Simulation summary

With RPBE, we obtain for cobalt interfacial diffusion at the coincidence-lattice interface of Ru(0001) against N-terminated TiN(111) (coincidence-site match of 16:13 surface cells, θ = 13.9°, TiN strain 0.3%, 0.3%) (remark: the same calculation in r2SCAN missed its lab check; an idealized interface) an E$_m$(Co_Ru–V_Ru) along [2$\bar{1}$$\bar{1}$0] of 1.89 eV, an E$_m$(Co_Ru–V_Ru) along [01$\bar{1}$0] of 1.89 eV, a diffusion barrier of the Co interstitial or interstitialcy along [2$\bar{1}$$\bar{1}$0] of 1.97 eV and a diffusion barrier of the Co interstitial or interstitialcy along [01$\bar{1}$0] of 1.97 eV.